compound & space group & functional & remark & magnetization M [μB per atom] & measured \\
\hline
FePt & I41/amd & DFT-r2SCAN & - & 1.80 & FePt (L1_0, P4/mmm): saturation moment per atom = 1.7 μB (approximate value, magnetometry) \\
S27V13 & P-1 & DFT-r2SCAN & - & 0.47 & - \\
Ti4Ta2AuC4Cl3 & C2/m & DFT-r2SCAN & - & 0.00 & - \\
P32PbSi8Sn7Zn16 & I-4 & r2SCANh & - & 0.00 & - \\
ZnSbO3Cl & R-3 & r2SCAN+rVV10 & - & 0.00 & - \\
B20CaMo4Sn3Zr8 & P-31m & DFT-r2SCAN & - & 0.00 & - \\
NaScSe2 & R-3m & DFT-HSE06 & - & 0.00 & - \\
ClO4TeV & P21 & r2SCAN+D4 & - & 0.00 & - \\
NaCl-type PTb & - & DFT-r2SCAN & 4f moments left out & 0.00 & - \\
CsB3H & I4/mmm & r2SCAN+rVV10 & - & 0.00 & - \\
Al2GeMgO6 & R3 & DFT-r2SCAN & - & 0.00 & - \\
defect chalcopyrite CdAl2S4 & I-4 & r2SCAN+rVV10 & - & 0.00 & - \\
zinc blende CdSe & F-43m & HSE06+D3 & - & 0.00 & - \\
K2Ba5Mg4Mn8As12 & I4/mmm & r2SCAN+rVV10 & - & 0.00 & - \\
Al2Ba2La8O3Sb2 & P4/mmm & r2SCAN+rVV10 & - & 0.00 & - \\
ZnP2 & P42/ncm & r2SCAN+rVV10 & - & 0.00 & - \\